Simulation summary

1. a single Ru adatom on Mo(110) with Pb in a quarter of its top layer: r²SCAN+rVV10 (remark: the added element's arrangement is assumed) distance to the closest Mo atom at the transition state for the easiest surface hop 2.14 Å, elevation above the unadsorbed surface's outermost atom at the activated state of the easiest hop 1.15 Å, Bader charge in the transition state (TS) of the easiest hop -0.35 e, Hirshfeld spin moment (absolute value) of the diffusing adatom at the top of the lowest hopping barrier 0.00 μB